Computed values

[DFT (r2SCAN)] Ti diffusion along the coincidence interface of Ru(0001) with Ta-terminated WC-type TaN(0001), periodic interface cell with 16:13 surface cells, 13.9° between the lattices, TaN strain 2.2% × 2.2% (remark: this method missed its lab check; an idealized interface): migration barrier of the pair of substitutional Ti and a vacancy on Ru sites (along [2-1-10]) = 2.33 eV, migration barrier of the pair of substitutional Ti and a vacancy on Ru sites (along [01-10]) = 2.33 eV